Computed values

Within r2SCAN, a Zn atom (bonded to 4 O; 3.70 Å from the defect) at an O vacancy with one H 2.8 Å away (charge -1; as H on metal; the missing O was bonded to 3 Ga; the metals nearest to the vacant site are Ga at 1.5 Å, Ga at 1.6 Å, Ga at 2.5 Å, Zn at 3.3 Å and Zn at 3.7 Å) in amorphous oxide of Ga and Zn in the atomic ratio 1:2 (remark: not checked against measurements; a learned potential made the glass; metals trap two of the electrons, and in HSE06 such forms are almost never as stable as charge +1; without the cell's charged background, about 0.2 eV higher per unit of positive charge; with the core hole its sign may differ) is found to have an initial-state Zn 1s binding-energy shift (relative to its element's mean in the defect-free film) of -0.35 eV and an initial-state Zn 1s binding-energy shift (relative to the same atom without the defect) of -0.36 eV. Within r2SCAN, a Zn atom (neighbours O at 1.89, 1.89, 1.97 and 2.09 Å; nearest metal Zn at 2.74 Å) in amorphous In-Ga-Zn oxide (In:Ga:Zn = 1:4:1) (defect-free, quenched sample 8) (remark: not checked against measurements; a learned potential made the glass) is found to have an initial-state Zn 1s binding-energy shift (relative to its element's mean in the defect-free film) of -0.23 eV. A Zn atom (bonded to 4 O; 3.22 Å from the defect) at an O vacancy holding one H (charge -1; as H on metal; the missing O was bonded to 2 In and 2 Zn; nearest metals Zn at 1.5 Å, In at 1.7 Å, Zn at 2.1 Å, In at 2.5 Å and In at 3.5 Å) in amorphous In-Ga-Zn oxide (In:Ga:Zn = 2:1:3) was studied in r2SCAN (remark: not checked against measurements; a learned potential made the glass; it may ionize in a larger cell; metals trap two of the electrons, and in HSE06 such forms are almost never as stable as charge +1; without the cell's charged background, about 0.2 eV higher per unit of positive charge; with the core hole its sign may differ), where its initial-state Zn 1s binding-energy shift (relative to its element's mean in the defect-free film) equals 0.04 eV and its initial-state Zn 1s binding-energy shift (relative to the same atom without the defect) equals -0.02 eV. A Zn atom (bonded to 4 O; 3.87 Å from the defect) at an O vacancy (charge 0; the missing O was bonded to 2 Ga and 1 Zn; nearest metals Ga at 1.2 Å, Ga at 1.5 Å, Zn at 2.7 Å, Ga at 3.5 Å and Zn at 3.6 Å) in amorphous oxide of Ga and Zn in the atomic ratio 2:1 was studied in r2SCAN (remark: not checked against measurements; a learned potential made the glass; includes a lasting rearrangement of the glass; with the core hole its sign may differ), where its initial-state Zn 1s binding-energy shift (relative to its element's mean in the defect-free film) equals 0.12 eV and its initial-state Zn 1s binding-energy shift (relative to the same atom without the defect) equals 0.07 eV. A Zn atom (bonded to 4 O; 3.64 Å from the defect) at interstitial H (charge -1; as a hydroxyl; nearest metals Zn at 2.2 Å, Zn at 2.2 Å, Zn at 2.6 Å, In at 2.7 Å and In at 2.9 Å) in amorphous In-Zn oxide (In:Zn = 1:2) was studied in r2SCAN (remark: not checked against measurements; a learned potential made the glass; it may ionize in a larger cell; metals trap two of the electrons, and in HSE06 such forms are almost never as stable as charge +1; without the cell's charged background, about 0.2 eV higher per unit of positive charge; with the core hole its sign may differ), where its initial-state Zn 1s binding-energy shift (relative to its element's mean in the defect-free film) equals 0.04 eV and its initial-state Zn 1s binding-energy shift (relative to the same atom without the defect) equals 0.30 eV. A Zn atom (bonded to 4 O; 2.74 Å from the defect) at interstitial H (charge +1; as a hydroxyl; nearest metals In at 2.4 Å, Zn at 2.4 Å, In at 2.7 Å, Zn at 2.7 Å and In at 2.7 Å) in amorphous oxide of In and Zn in the atomic ratio 1:1 was studied in r2SCAN (remark: not checked against measurements; a learned potential made the glass; without the cell's charged background, about 0.2 eV higher per unit of positive charge; with the core hole its sign may differ), where its initial-state Zn 1s binding-energy shift (relative to its element's mean in the defect-free film) equals 0.13 eV and its initial-state Zn 1s binding-energy shift (relative to the same atom without the defect) equals 0.07 eV. Within r2SCAN, a Zn atom (bonded to 4 O; 3.23 Å from the defect) at an O vacancy holding one H (charge -1; as H on metal; the missing O was bonded to 1 Ga and 3 Zn; nearest metals Zn at 1.6 Å, Zn at 2.2 Å, Zn at 2.2 Å, Ga at 2.3 Å and Zn at 3.3 Å) in amorphous Ga-Zn oxide (Ga:Zn = 1:5) (remark: not checked against measurements; a learned potential made the glass; it may ionize in a larger cell; metals trap two of the electrons, and in HSE06 such forms are almost never as stable as charge +1; without the cell's charged background, about 0.2 eV higher per unit of positive charge; with the core hole its sign may differ) is found to have an initial-state Zn 1s binding-energy shift (relative to its element's mean in the defect-free film) of -0.26 eV and an initial-state Zn 1s binding-energy shift (relative to the same atom without the defect) of -0.27 eV. A Zn atom (bonded to 5 O; 3.60 Å from the defect) at an O vacancy holding one H (charge +1; as H on metal; the missing O was bonded to 1 In and 2 Ga; nearest metals Ga at 1.6 Å, In at 2.5 Å, Ga at 2.8 Å, Ga at 2.8 Å and In at 3.2 Å) in amorphous indium gallium zinc oxide with an atomic ratio of In:Ga:Zn = 2:3:1 was studied in r2SCAN (remark: not checked against measurements; a learned potential made the glass; includes a lasting rearrangement of the glass; without the cell's charged background, about 0.2 eV higher per unit of positive charge; with the core hole its sign may differ), where its initial-state Zn 1s binding-energy shift (relative to its element's mean in the defect-free film) equals 0.21 eV and its initial-state Zn 1s binding-energy shift (relative to the same atom without the defect) equals 0.09 eV. A Zn atom (bonded to 4 O; 2.71 Å from the defect) at interstitial H (charge -1; as H on metal; nearest metals Zn at 1.5 Å, Zn at 1.8 Å, Zn at 2.1 Å, Zn at 2.7 Å and Zn at 3.1 Å) in amorphous In-Zn oxide (In:Zn = 1:3) was studied in r2SCAN (remark: not checked against measurements; a learned potential made the glass; usually not the lowest form at this charge; without the cell's charged background, about 0.2 eV higher per unit of positive charge; with the core hole its sign may differ), where its initial-state Zn 1s binding-energy shift (relative to its element's mean in the defect-free film) equals -0.39 eV and its initial-state Zn 1s binding-energy shift (relative to the same atom without the defect) equals 0.27 eV. Within r2SCAN, a Zn atom (bonded to 4 O; 3.81 Å from the defect) at interstitial H (charge -1; as H on metal; nearest metals Zn at 1.7 Å, Zn at 1.8 Å, Zn at 2.2 Å, Zn at 2.7 Å and Zn at 2.7 Å) in amorphous oxide of In and Zn in the atomic ratio 1:5 (remark: not checked against measurements; a learned potential made the glass; usually not the lowest form at this charge; without the cell's charged background, about 0.2 eV higher per unit of positive charge; with the core hole its sign may differ) is found to have an initial-state Zn 1s binding-energy shift (relative to its element's mean in the defect-free film) of -0.43 eV and an initial-state Zn 1s binding-energy shift (relative to the same atom without the defect) of -0.10 eV.